Simulation summary

compound  symmetry  system  method  remark  result
Ti3V2C5  C2/m  neutral antisite vanadium on the Ti sublattice (site 2 of 2), 30-atom cell, from the pure elements  PET-OMAD-S (machine-learned potential)  -  formation enthalpy 0.80 eV
Pt2Pd2Sn  -  (100)-oriented film, about 9 Å thick ({100} on the underlying tetragonal axes), with Ni for the outermost Pd  DFT (PBEsol)  -  calculated electronic band gap 0.00 eV
ScPt2Si  Cmcm  (110) surface, 10.3 Å film  DFT (PBEsol)  -  average DOS within approximately ±0.2 eV of the Fermi level 0.391 states/eV per atom
Mg3La4Y  P4/mmm  (110) surface, 13.6 Å film  HSE06 hybrid DFT  doubtful: it includes the strain energy of another functional's geometry  specific surface energy 0.82 J/m²
NaFe2BiO6  R3  neutral vacant Na site (Va_Na), 40-atom cell  HSE06 hybrid DFT  -  calculated occupied-unoccupied gap 0.000 eV; net spin magnetic moment per cell 31 Bohr magnetons; largest local magnetic moment (spin contribution) 3.813 Bohr magnetons
YSnSe2O  P4/nmm  neutral Se vacancy (4-fold site), 30-atom cell  r2SCAN+D3(BJ)  -  mean outward relaxation of the nearest neighbours around the defect 0.062 Å; greatest distance moved by any host atom 0.905 Å
MgZr3Ti2  P4/mmm  -  DFT (PBEsol)  -  average volume per atom 20.5 Å3/atom
anti-NiAs-type RhB  -  (10-10) slab, 5.8 Å film  DFT-LDA  doubtful: it includes the strain energy of another functional's geometry  specific surface energy 2.90 J/m²
CaMg2Cu2  Cmc2_1  (110) slab, 8.1 Å film  r2SCAN meta-GGA  -  mean nearest-neighbor separation 2.598 Å; distance between the top and bottom atomic planes of the slab 8.061 Å; closest atom–atom distance 2.451 Å
Ti2Pd  Fmmm  -  r2SCAN+SOC  -  average DOS within approximately ±0.4 eV of the Fermi level 0.692 states/eV per atom
Co3NiCu4  Amm2  neutral vacant Co site (Va_Co) (next to 4 Co, 6 Cu and 2 Ni), 32-atom cell  r2SCAN meta-GGA  -  mean outward relaxation of the nearest neighbours around the defect -0.025 Å; greatest distance moved by any host atom 0.041 Å
TaNi4P2  P4_2/mnm  neutral vacant P site (Va_P), 28-atom cell  SOGGA  -  average DOS within approximately ±0.4 eV of the Fermi level 0.764 states/eV per atom